[r2SCAN+U] Na₂CrReO₆ in C2/m: crystallographic density D_x = 5.89 g/cm^3